C₁₂H₁₇FN₂O₃ (No. 2) by r2SCAN+rVV10 → bulk modulus 13 GPa